Simulation summary

CuMnOSe in Pmmn; r²SCAN (remark: the magnetic order is undecided); net magnetic moment: 0.0 μB per atom
orthorhombic Cr1 S1 Se3 Ti1 Zn1 in Pmm2; r²SCAN+rVV10; net magnetic moment: 0.0 μB per atom